DFT results

[LDA] Ge7Si (space group P-4m2), uniaxially strained by +1.5% along [001] (remark: doubtful: the gap is so narrow that the bands may be crossed or inverted): theoretical lowest direct bandgap = 0.114 eV
[HSE06] Hf3Ga2 (space group P4/mbm), +3% biaxial strain in the (001) plane: theoretical E_gap = 0.00 eV
[HSE06] Ca2O6PdZr (space group Fm-3m), constrained to the Ba2ZrPdO6 lattice: theoretical lowest direct bandgap = 2.929 eV
[PET-MAD-S 1.6 (machine-learned potential)] Al4AsGaN4 (space group I-4m2) (remark: without LO-TO splitting): highest-frequency Γ mode without LO–TO splitting = 747 1/cm
[LDA] MgNa2S4Sn (space group I-42m): mean atomic volume = 20.2 Å3/atom
[HSE06+D3(BJ)] TiTa2SnS8 (space group P2/m): theoretical E_gap = 0.00 eV
[PBEsol] Fe14CoNi (space group I4/mmm), +1% biaxial strain in the (001) plane: lattice parameter along the a axis = 5.654 Å, unit-cell edge length c = 11.10 Å, calculated density = 8.417 g cm⁻³, average nearest-neighbor distance = 2.427 Å, shortest Ni nearest-neighbour distance = 2.448 Å, first-shell Ni bond distance (max.) = 2.448 Å
[HSE06] In2Ga3P5 (space group Imm2), +1.6% biaxial strain in the (100) plane, other dimensions held: theoretical E_gap = 1.61 eV [observed: Ga0.6In0.4P (alloy, F-43m): band gap = 1.85 eV (approximate; 30-35 nm film made by In ion implantation of GaP(111) and annealing)]
[HSE06] Bi2Cs4KRb (space group P-62m): lattice parameter along the a axis = 11.23 Å, unit-cell edge length c = 12.17 Å, calculated density = 4.025 g cm⁻³, average nearest-neighbor distance = 3.884 Å
[HSE06+D3] β-oxygen, under biaxial strain of -2% in the (0001) plane: average electron effective mass = 2.53 m_e
[r2SCAN0] Ge6SnTe8 (space group R-3), applied [11-20]–[0001] shear of +0.75%: theoretical lowest direct bandgap = 1.151 eV
[PBEsol] NiO6Sr2U (space group Fm-3m): formation energy per atom = -2.64 eV per atom
[vdW-DF] Au2Pb3 (space group P63/mmc), under biaxial strain of +0.5% in the (0001) plane: mean atomic volume = 30.0 Å3/atom
[LDA] BaLa2SnO6 (space group R-3) (remark: without LO-TO splitting): highest-frequency Γ mode without LO–TO splitting = 616 1/cm
[PBEsol+DMFT] CoFeNi2 (space group I4/mmm): largest lasting magnetic moment of any d shell in the paramagnetic regime = 2.327 μ_B, largest instantaneous d-shell magnetic moment = 2.635 μ_B
[r2SCAN] O9Sr3Ta2Zr (space group P-3m1): density of electronic states g(E) within roughly 0.4 eV on either side of the Fermi level = 0.208 states/eV per atom, Hill-averaged shear modulus G_H = 85.77 GPa, Hill-averaged Young's modulus = 223.2 GPa, c11 = 295.1 GPa, c12 = 120.7 GPa, c13 = 145.8 GPa
[HSE06] GePdTi (space group P-6m2): theoretical E_gap = 0.00 eV
[HSE12] ScP (space group P-6m2), +3% uniaxial strain along [11-20]: density of electronic states g(E) within roughly 0.2 eV on either side of the Fermi level = 0.050 states/eV per atom
[revTPSS] Co2FeMnNi4 (space group Pmm2), -4.5% biaxial strain in (001), no Poisson relaxation: density of electronic states g(E) within roughly 0.2 eV on either side of the Fermi level = 0.884 states/eV per atom, spin polarization near E_F = -9.84 %, largest on-site spin moment = 2.993 μ_B
[WC] NbSi4Ti2V (space group Pmmm): density of electronic states g(E) within roughly 0.2 eV on either side of the Fermi level = 0.564 states/eV per atom
[r2SCAN] CGe10Si (space group Cm), pressurized to 4 GPa: theoretical E_gap = 0.00 eV
[r2SCAN] Ba2HfNbO6 (space group Fm-3m), +2% biaxial strain in the (111) plane (remark: doubtful): E_strained − E_unstrained = 10.38 meV/atom
[PBEsol] La2NiO4 (space group I4/mmm), +1.5% uniaxial strain along [001] (remark: not the ground state): total magnetic moment per atom = 0.06 Bohr magnetons per atom
[r2SCAN+rVV10] O6PdPtSe2 (space group P-1), uniaxially strained by -2% along [001]: mean atomic volume = 15.0 Å3/atom